Simulation summary

crystal, symmetry, case, method, remark, l = 1 component of the spin population in the atom's PAW sphere [electrons]
HfO2, Pca21, "La on Hf's site next to interstitial H, charge +1, spin 1/2, about C1 symmetry, nucleus: O with 1 O at 2.07 Å, 2 Hf at 2.09 to 2.11 Å and 1 La at 2.30 Å, with the most spin", HSE06, "a lower, rearranged state exists; the electron may be partly the host's own", 0.456